Calculated properties

SiZn2 (Fm-3m, no. 225), -2% biaxial strain in the (001) plane by r2SCAN+D4 -> theoretical bandgap 0.00 eV